Simulation summary

* CH3CH(CH3)OH(ads) → CH3CH(CH2)OH(ads) + H(ads) on Mo(110) at a Br precoverage of 5.3 nm⁻², 1.12 nm² cell: harmonic transition-state theory on r²SCAN+rVV10//rev-vdW-DF2 (remark: the same calculation in rev-vdW-DF2 missed its lab check on clean surfaces' barriers; any barrier to entering the layer is left out; may be too fast, as any rise to the separated fragments isn't counted) base-10 logarithm of the reaction probability per incident gas molecule at 300 °C, if not blocked by the layer -4.2
* IrCl(CO)3* dissociation into IrCl(CO)2* and CO* on Si-precovered Ir(111) (7.8 Si/nm²), 1.03 nm² cell: harmonic transition-state theory on RPBE//rev-vdW-DF2 (remark: the barrier may be far too high, as the path may not begin at the reactant's lowest pose; only an estimate, as no saddle converged; may be too fast, as any rise to the separated fragments isn't counted) reactive sticking coefficient at 300 °C (log10) -3.8
* dissociation of adsorbed Rh(hfac)(CO)2 into adsorbed Rh(CF3C(O)CC(CF3)O)(CO)2 and adsorbed H on Rh(111) carrying 11.4 preadsorbed Al atoms per nm², 1.57 nm² cell, hfac: hexafluoroacetylacetonate: harmonic transition-state theory on optB88-vdW//rev-vdW-DF2 (remark: the same calculation in rev-vdW-DF2 missed its lab check on clean surfaces' barriers; the layer has a lower arrangement that the search missed; the surface itself rearranges; the layer rearranges into a higher form than its reference, and a lower one may exist; the search may have missed a lower arrangement of the layer; may be too fast, as any rise to the separated fragments isn't counted) reactive sticking coefficient at 300 °C (log10) 0.0